Computed values

α-cristobalite SiO₂(101) surface with 4.9 single silanol groups per nm², band of the Si-O stretch of OH bonded to Si (mixed with the bend of OH bonded to Si; motion of the slab's own bonds; the 3rd highest in wavenumber of 3 such; one mode per cell) at the reacting site after the step O-H* + SiPh(OMe)3 → O-SiPh(OMe)2* + MeOH, 1.6 nm² cell by r2SCAN+rVV10 (remark: such values missed their lab check in r2SCAN+rVV10; the product may have lower forms) -> harmonic wavenumber 904 cm-1